Computed values

With r²SCAN, we obtain for Ag1 Cr2 S4 in P2/m a magnetisation μ0M of 0.46 T and a spin polarization P at the Fermi energy of 80 %. With r²SCAN, we obtain for Bi1 In1 O6 Sn1 in P4₂nm an E above hull of 26 meV per atom, a cohesive energy of the solid of 4.27 eV atom⁻¹, a ρ_calc of 7.70 g/cm^3 and a formation energy E_f calculated with spin–orbit coupling (SOC) of -1.434 eV atom⁻¹.